Computed values

Crystal; Space group; Case; Theory; Remark; ΔHf [eV/atom]
HgIn4Sb4S; No. 160; -; HSE06; doubtful: it includes the strain energy of another functional's geometry; -0.23
Y3Ni3Zn2N2; No. 166; -; r2SCAN; -; -0.45
C16H8Te3; No. 19; -; HSE06+D3(BJ); doubtful: it includes the strain energy of another functional's geometry; 0.23
Pb2SnHgTe4; No. 65; -; vdW-DF-C09; doubtful: it includes the strain energy of another functional's geometry; -0.28
Zr3RuZn2; No. 139; 56% unlike-species pairs, I4/mmm ordering; SG4; doubtful: it includes the strain energy of another functional's geometry; -0.36
Sr2GeO4; No. 40; -; MACE-MPA-0 (machine-learned potential); -; -2.62
Zr2NiAu; No. 26; -; PBEsol; -; -0.49
Ba2Pt6Si; No. 12; -; PET-OMat-S (machine-learned potential); -; -0.54
YTaPb; No. 129; -; r2SCAN; -; -0.26
Ag3BiSe4; No. 121; -; r2SCAN; -; -0.11
FeCo2Ni5; No. 65; -; PBEsol; -; -0.01
ordered PdNiSi0.75Ge0.25; No. 107; -; PET-OMat-S (machine-learned potential); -; -0.60